Q: What does PET-OMAD-S (machine-learned potential) give for neutral v_Ti (next to 2 Ge and 8 Si) in monoclinic ordered TiGe0.5Si1.5 (C2, #5) (36-atom supercell, elemental reference states)?
A: The ΔEf is 3.75 eV.

Q: What does PBEsol give for neutral v_Al in w-aluminum nitride (+2.4% biaxial (0001) strain, 48-atom supercell, N-rich conditions)?
A: The ΔEf is 6.49 eV.

Q: What does PBE+D3(BJ) give for neutral Nb_Se in trigonal NbWS3Se (P3m1, #156) (24-atom supercell at +2% equibiaxial strain parallel to (0001), pure elements as reservoirs)?
A: The ΔEf is 2.61 eV.

Task: estimate the PBEsol result for neutral v_Cd (next to 3 S and 1 Te) in monoclinic Cd2MgZnS3Te (Pm, #6) (32-atom supercell, elemental reference states) (remark: doubtful).
Answer: ΔEf 3.34 eV

Task: estimate the AM05 result for neutral Sb_S (site 1 of 4) in monoclinic KSbP2S7 (C2, #5) (33-atom supercell, elemental reference states) (remark: doubtful: it includes the strain energy of another functional's geometry).
Answer: ΔEf 1.80 eV

Task: estimate the r2SCAN result for neutral Zn_Pd (site 2 of 2) in hexagonal ordered Pd3Zn0.5Hg0.5 (P-6m2, #187) (24-atom supercell, elemental reference states) (remark: doubtful: it includes the strain energy of another functional's geometry).
Answer: ΔEf -0.97 eV

Q: What does MACE-MPA-0 (machine-learned potential) give for a neutral Na-on-As antisite in NaMnAs (P4/nmm) (24-atom cell, from the pure elements)?
A: The ΔEf is 3.48 eV.

Task: estimate the PBE result for neutral N_i in cubic ZrCu5 (F-43m, #216) (Zr-rich environment, 24 atoms per supercell) (remark: doubtful: it includes the strain energy of another functional's geometry).
Answer: ΔEf 0.95 eV

Q: What does PBEsol give for a neutral Sc interstitial in Sc2Sn2O7 (Fd-3m) (44-atom cell, from the pure elements)?
A: The ΔEf is 3.06 eV.

Q: What does PBE+D3(BJ) give for neutral Se_W (next to 6 Se) in hexagonal WSeTe (P-6m2, #187) (24-atom supercell, elemental reference states)?
A: The ΔEf is 3.98 eV.

Task: estimate the PBE result for a neutral W vacancy in WO3 (Pm-3m) (32-atom cell, O-rich) (remark: doubtful).
Answer: ΔEf 9.72 eV

Task: estimate the r2SCAN result for neutral Sb_i in monoclinic In6As5Sb (Pm, #6) (24-atom supercell, elemental reference states) (remark: doubtful).
Answer: ΔEf 3.26 eV

Q: What does PBE give for a neutral Sn interstitial in Sn3Ge (P-4m2) (under -1.6% of biaxial strain in the (001) plane, 32-atom cell, Ge-rich)?
A: The ΔEf is 1.94 eV.

Task: estimate the PBE result for neutral v_Sc in cubic ordered Ga0.25Sc0.75N (P-43m, #215) (32-atom supercell, elemental reference states) (remark: doubtful: it includes the strain energy of another functional's geometry).
Answer: ΔEf 9.16 eV

Task: estimate the PBE+D3(BJ) result for neutral F_i in hexagonal ordered W0.5Mo0.5O2 (P-6m2, #187) (24-atom supercell, elemental reference states) (remark: doubtful: the cells may differ in a second way, such as a distortion that only some of them made, so their differences needn't come from the stated change).
Answer: ΔEf 1.38 eV

Q: What does PBE+D3(BJ) give for a neutral Se-on-S antisite (site 1 of 4) in W2MoS4Se2 (Cm) (27-atom cell, from the pure elements)?
A: The ΔEf is 0.60 eV.